Computed values

## amorphous HfO2 with 6.7 OH per nm², carrying the product of WCl5 → WCl4* + Cl*, H2 adsorbed, 1.19 nm² cell
r2SCAN+rVV10 results
remark: one patch of a glass that a learned potential made
change in the cell's dipole moment on adsorption (positive if its positive end points outward): 0.03 e Å
zero-point correction to the adsorption energy: 0.06 eV
harmonic entropy of adsorption (250 °C, 1 bar): -78 J/(mol K)

## TiN(100) (clean surface), H2 adsorbed on a full inhibitor layer of trimethoxy(phenyl)silane (bound by SiPh(OMe)3 → SiC8H11O2* + CH3O*; 1.1 per nm²), 1.78 nm² cell
RPBE//r2SCAN+rVV10 results
remark: r2SCAN+rVV10 missed its lab check on layers' densities and losses
molecular adsorption energy (negative if bound): 0.01 eV

## amorphous-like RuO2 layer on Ru(0001) with 3.8 surface OH per nm² (modelling Ru's native oxide), reaction O-H* + Mo(NtBu)2(NMe2)2 → O-Mo(NtBu)(NHtBu)(NMe2)2* (Mo(NtBu)2(NMe2)2 = bis(tert-butylimido)bis(dimethylamido)molybdenum), 1.57 nm² cell
rev-vdW-DF2//r2SCAN+rVV10 results
remark: r2SCAN+rVV10 missed its lab check on barriers; a structure isn't fully relaxed; its electronic state is in doubt; one patch of a glass that a learned potential made
transition-state energy (relative to the separated reactants): -1.87 eV

## hydroxylated monoclinic ZrO2(-111), with 4.5 bridging OH per nm², carrying the product of O-H* + Mo(NMe2)4 → O-Mo(NMe2)3* + HNMe2, reaction Mo(NMe2)3* + H2 → MoH(NMe2)2* + HNMe2 (with further changes of bonds), 1.33 nm² cell
rev-vdW-DF2//r2SCAN+rVV10 results
remark: not checked against measurements; a structure isn't fully relaxed; other bonds change too; the precursor's own reaction is doubtful
desorption energy of the gaseous product: 0.47 eV

## OH-terminated 4H-SiC(0001) (one OH per surface Si atom), reaction O-H* + Ru(PhEt)(Et-chd) → O-Ru(PhEt)(Et-chd·H)* (Ru(PhEt)(Et-chd) = (1-ethyl-1,4-cyclohexadiene)(ethylbenzene)ruthenium), 0.98 nm² cell, gas at 10 Pa
transition-state theory on r2SCAN+rVV10 results
remark: this method missed its lab check on sticking probabilities; a lower path may exist; crowded by its periodic images; on the hexagonally stacked one of this polytype's two terraces; the product can fall back, so it assumes a further step that takes 1 s
log10 of the net rate per site in s⁻¹, ignoring competing reactions (150 °C): -21.1
log10 of the net rate per site in s⁻¹, ignoring competing reactions (250 °C): -20.0
log10 of the net rate per site in s⁻¹, ignoring competing reactions (350 °C): -19.2
log10 of the net rate per site in s⁻¹, ignoring competing reactions (450 °C): -18.6

## Cu (111), bare, reaction SiH3(NSi2H6) → SiH2(NSi2H6)* + H* at a full inhibitor layer of butanethiol (bound by BuSH → C4H9S* + ½ H2; 6.1 per nm²), less one molecule per cell,, 1.48 nm² cell, gas at 10 Pa
transition-state theory on optB88-vdW//r2SCAN+rVV10 results
remark: not checked against measurements; from a constrained structure, not a true saddle; the top may be a constrained point on the way into the layer; with estimated vibrations
Arrhenius activation energy of the reaction from the adsorbed state (250 °C): 1.10 eV
log10 of the rate constant of the reaction from the adsorbed state in s⁻¹ (250 °C): -0.6
log10 of the reverse rate constant in s⁻¹ (250 °C): 12.0
log10 of the reaction probability per collision (250 °C): -11.6

## a-SiO2 with an OH site density of 4.1 sites/nm², reaction O-H* + Ru(EtCp)2 → O-Ru(EtCp)* + EtCpH (Ru(EtCp)2 = bis(ethylcyclopentadienyl)ruthenium) at a full inhibitor layer of (tert-butyl)(dimethylamino)dimethylsilane (bound by SiMe2(tBu)(NMe2) + H* → SiC6H15* + C2H7N; 2.1 per nm²), less one molecule per cell,, 1.45 nm² cell, gas at 10 Pa
transition-state theory on HSE06-D3(BJ)//r2SCAN+rVV10 results
remark: not checked against measurements; a higher saddle may lie on the way; an unconfirmed saddle; one patch of a glass that a learned potential made; the slab has a lower form; with estimated vibrations
Arrhenius activation energy of the reaction from the adsorbed state (250 °C): 2.77 eV
log10 of the rate constant of the reaction from the adsorbed state in s⁻¹ (250 °C): -15.6
log10 of the reverse rate constant in s⁻¹ (250 °C): 8.9
log10 of the reaction probability per collision (250 °C): -25.5

## Si(100)-(2×1) surface with one OH and one H per dimer and all OH groups aligned on one side of the row, tetrakis(dimethylamido)hafnium adsorbed on a full inhibitor layer of (dimethylamino)trimethylsilane (bound by SiMe3(NMe2) + H* → SiC3H9* + C2H7N; 3.4 per nm²), less one molecule per cell,, 1.18 nm² cell
transition-state theory on optB88-vdW//r2SCAN+rVV10 results
remark: not checked against measurements; with estimated vibrations
Arrhenius activation energy of molecular desorption (250 °C): 1.03 eV
log10 of the rate constant of molecular desorption in s⁻¹ (150 °C): 6.8
log10 of the rate constant of molecular desorption in s⁻¹ (250 °C): 9.2
log10 of the rate constant of molecular desorption in s⁻¹ (350 °C): 10.8